Formula & Space group & System & Functional & Remark & Result \\
\hline
Si2N2O & Cmc21 & C on N's site, in its lowest form at each charge & DD-r2SCAN & not checked against measurements & V_rel (q = -1, EF = VBM) 7.3 Å³; defect relaxation volume in charge state -1 at EF = E_CBM -2.8 Å³; dΔE_f/dε for (001) in-plane biaxial strain (positive in tension), q = -1, εF = 0 at the VBM -100 meV/%; linear coefficient of E_f(ε) for uniaxial stress in the [100] direction, ε > 0 in tension, charge state -1, εF at the VBM -36 meV/% \\
3C-silicon carbide & F-43m & silicon monovacancy, 3C polytype, charge +1, spin 1/2, about C2v symmetry, nucleus: C with 4 Si at 1.89 to 1.90 Å, 5.43 Å from the atom with the most spin, mean of 4 alike & r2SCAN on HSE06 geometries & a lower, rearranged state exists; the state is in doubt; may be spin-contaminated; in a test radical the isotropic part was over 25% off the all-electron value & ¹³C isotropic hyperfine parameter a_iso -11.8 MHz; anisotropic ¹³C HFC A_aniso (A∥ = A_iso + 2A_aniso) -2.05 MHz \\
gas-phase reaction Rh(acac)3 → Rh(acac)2 + acac & - & acac: acetylacetonate & optB88-vdW//PBE0-D3(BJ) & not checked against measurements & reaction enthalpy at 298 K 305.7 kJ/mol \\
vapor-phase GeF₃(NH₂) splitting into neutral GeF₃ and NH₂ fragments & - & - & r2SCAN-D4//ωB97X-D3(BJ) & not checked against measurements & BDE at 0 K 3.60 eV \\